DFT results

When the (001) Co₂GeSi surface (P2₁, No. 4) (film thickness 13.7 Å) is calculated with PET-OMat-S (machine-learned potential), the surface energy is 1.73 J/m².
We ran PET-OMAD-S (machine-learned potential) on the (110) B3 beryllium telluride surface (film thickness 17.8 Å) and found that its surface energy is 0.51 J/m².
In experiments on TiO2 (rutile, P42/mnm), the mean surface energy is 2.2 J/m² (calorimetry). We ran MACE-MPA-0 (machine-learned potential) on the (001) rutile titania surface (P4₂/mnm, No. 136) (film thickness 7.4 Å) and found that its surface energy is 1.44 J/m².
We ran r²SCAN on the (100) FeB-type hafnium monosilicide surface (film thickness 10.3 Å) and found that its surface energy is 2.62 J/m².